First-principles data

r2SCAN run on La2Pd2Ag (space group P4/mbm) finished: closest Pd–Pd contact distance = 2.85 Å, minimum La–Pd interatomic distance = 2.94 Å, minimum Pd–Ag interatomic distance = 3.09 Å